DFT results

ZrS2 (space group P63mc), +2% uniaxial strain along [11-20]
functional: PET-OMat-S+D3(BJ) (machine-learned potential)
volume: 22.3 Å³ per atom

LuPd2Au (space group C2/m)
functional: HSE12s
density of states within about 0.4 eV of the Fermi level: 0.190 states/eV per atom

Ga2SnPbSe2 (space group R3m)
functional: SCAN+rVV10
remark: doubtful: the cells may differ in a second way, such as a distortion that only some of them made, so their differences needn't come from the stated change
formation energy: -0.24 eV per atom

LaInF6 (space group Fm-3m), +1% biaxial strain in the (001) plane
functional: HSE06 hybrid DFT
volume: 21.8 Å³ per atom

MoSi2 (space group P4/mmm)
functional: r2SCAN+SOC
formation energy: 0.24 eV per atom
measured: MoSi2 (I4/mmm): formation enthalpy = -0.454 eV/atom (298 K)

Sc4ZrCu (space group P4/mmm)
functional: vdW-DF2
theoretical band gap: 0.00 eV

CuInSnSe4 (space group I-4)
functional: DFT (PBEsol)
remark: without LO-TO splitting
highest zone-center phonon frequency: 221 cm⁻¹

YLiSe2 (space group P-3m1)
functional: PET-OMat-S+D3(BJ) (machine-learned potential)
volume: 22.1 Å³ per atom

Pb4SnSe2Te3 (space group R3m)
functional: LAK
theoretical band gap: 0.74 eV

ordered EuRh2As0.5P1.5 (space group Amm2)
functional: PET-OMat-S (machine-learned potential)
remark: without LO-TO splitting
highest zone-center phonon frequency: 323 cm⁻¹

NbZrTa2Ge2 (space group I4mm)
functional: HSE06 hybrid DFT
formation energy: -0.61 eV per atom

HfSn2PtS8 (space group C2/m), -1.5% biaxial strain in the (100) plane
functional: PET-OMAD-S (machine-learned potential)
lowest optical phonon at the zone centre (negative if imaginary): -50.12 cm⁻¹